First-principles data

* beta-silicon nitride in P63/m, #176, v_N-Mg_Si pair, charge 0, spin 1/2, on the N site with 3 Si at a mean 1.73 Å, about Cs symmetry, nucleus: Mg with 3 N at 1.93 to 1.94 Å, part of the defect, 3.2 Å from the atom with the most spin: PBEsol on HSE06 geometries (remark: this charge is never the stable one) CQ(²⁵Mg) 21.6 MHz, Voronoi spin population of the atom 0.109 electrons
* periclase (magnesium oxide), v_O-v_Mg pair, charge +1, spin 1/2, about C4v symmetry, nucleus: Mg with 6 O at 2.00 to 2.24 Å, 2.24 Å from the atom with the most spin: r²SCAN on HSE06 geometries CQ(²⁵Mg) 4.36 MHz, Voronoi spin population of the atom 0.005 electrons